DFT results

α-Ga₄GeO₈ by HSE06 -> calculated least direct gap 4.27 eV, calculated band gap with spin-orbit coupling 4.25 eV
Ga₀.₈₇₅In₀.₁₂₅Sb/In₀.₂₅Ga₀.₇₅As₀.₃₁₂₅Sb₀.₆₈₇₅ heterostructure grown on InAs(001) by HSE06+SOC -> electron barrier from the first layer into the second -0.293 eV, hole barrier from the first layer into the second 0.162 eV, calculated first layer's gap 0.468 eV, calculated second layer's gap 0.336 eV
Cd(0001) on MgO(110) (rock salt structure) by r²SCAN+rVV10 -> spacing 2.62 Å
face-centered cubic Pd(111) on a tetragonal BaSe₃(100) substrate by r²SCAN+rVV10 with HSE06 band edges (remark: this method failed a lab check: a barrier's change between two metals on one substrate) -> electron barrier 1.21 eV, hole barrier 0.645 eV
Pm-3m SrMg(110) on P2/c ZnWO4(110) by r²SCAN+rVV10 -> shortest distance across 1.98 Å, interface dipole -2.17 eV
Ta₂O₅(110) (B-type pentoxide structure) with a Ni(111) overlayer by r²SCAN+rVV10 -> spacing 1.80 Å
hexagonal GaN(101̄0)/B1 CdO(100) interface by r²SCAN+rVV10 with HSE06 band edges -> valence offset (film less substrate) 1.14 eV, conduction offset (film less substrate) 3.46 eV
tetragonal ScPO₄(100)/rhombohedral GeTe(112̄0) interface by r²SCAN+rVV10 with HSE06 band edges -> valence offset (film less substrate) -4.31 eV, conduction offset (film less substrate) 1.69 eV
Cd₂AsBr (I4̄2d, No. 122) by HSE06 -> complexity factor of the holes in HSE06 4.2, hole mass in HSE06, in the lightest direction 1.27 mₑ, hole mass in HSE06, in the heaviest direction 1.32 mₑ, least vertical distance from the holes' band to the next, near its edge, in HSE06 0.02 eV, assured complexity factor of the holes in HSE06 0.6, assured density-of-states mass of the holes in HSE06 1.38 mₑ
chalcopyrite CuBS₂(101) grown on orthorhombic CaTiO₃(100) by r²SCAN+rVV10 -> work of separation 1.06 J/m², shortest distance across 1.33 Å, interface dipole 1.55 eV
cubic LaSe(100) grown on tetragonal InGaAs₂(100) [zincblende (110)] by r²SCAN+rVV10 -> shortest distance across 2.98 Å, interface dipole -2.21 eV
cubic TbNiSb(110)/cubic GaAs(110) interface by r²SCAN+rVV10 with HSE06 band edges (remark: 4f levels left out) -> valence offset (film less substrate) 0.230 eV, conduction offset (film less substrate) -0.628 eV